Simulation summary

Ca4PdO6 (space group R-3c), point defect S_O, site fraction 1/24 by r2SCAN+D3(BJ)-ATM => computed widest gap near the Fermi level 2.138 eV, computed gap between filled and empty levels 2.138 eV
WPd3 (space group I4/mmm), (100) surface, 3.8 Å film by r²SCAN => mean distance to the nearest neighbour 2.577 Å, distance between the film's outermost nuclei 2.804 Å, shortest distance between two atoms 2.533 Å
CaYPt2, (110)-oriented film, film thickness ~10 Å, plane indexed on the ordered lattice by HISS => density of states within about 0.2 eV of the Fermi level 0.384 states/eV per atom
Y3Sc2 (space group R-3m) by HSE => computed band gap 0.0 eV
In2S3 (indium sulfide) (space group P2_1/m) by GGA-PBEsol => lattice constant a 6.378 Å, lattice constant b 3.892 Å, lattice constant c 9.434 Å, density 4.766 g/cm³, mean distance to the nearest neighbour 2.533 Å, β of the conventional cell 104.2 ° [lab value: In2S3 (I41/amd): density 4.63 g/cm³]
CdAt2 (space group R-3m), ultrathin sheet, 3 layers thick by HSE06+D3 => electron effective mass 0.16 m_e
In2Ga4As3Sb3 (space group P31m) by r²SCAN => formation energy -0.3 eV/atom
Sr2CuCrO3S (space group P4/nmm) by LDA => largest spin moment on one atom 2.191 μB
Ca2Ir4Ga3Sn (space group P-4m2) by HSE => density of states within about 0.4 eV of the Fermi level 0.320 states/eV per atom
(001) Cd2CuP2O8 surface (space group P-1), 6.5 Å thick film by HISS => magnetic moment 0.1 μB/atom
FeCoPdNi (space group P4mm) by vdW-DF-C09 => density of states within about 0.2 eV of the Fermi level 1.055 states/eV per atom, mean Fermi velocity 2.820 10⁵ m/s, spin polarisation near the Fermi level -70.14 %, largest spin moment on one atom 2.748 μB
CrMn2Si (space group Fm-3m), point defect Ti_Mn, site fraction 1/16 by HSE => density of states within about 0.4 eV of the Fermi level 0.323 states/eV per atom
Ni3AuSn6 (space group R-3m) by HSE => density of states within about 0.2 eV of the Fermi level 0.298 states/eV per atom
ZrCuGeAs (space group P4/nmm) by HSE => density of states within about 0.4 eV of the Fermi level 0.155 states/eV per atom
KInP (space group C2/m), point defect Vac_In^0, cell size N_atoms = 36 by r²SCAN (remark: doubtful) => net spin moment of the cell 0.498 μB, largest spin moment on one atom 0.135 μB
Ti3Nb3GeSi2 (space group P-62m) by GGA-PBEsol => elastic constant C33 250.1 GPa, elastic constant C44 106.4 GPa, Poisson's ratio (Hill average) 0.286, longitudinal speed of sound in a polycrystal 6.766 km/s, transverse speed of sound in a polycrystal 3.706 km/s, elastic Debye temperature 491.0 K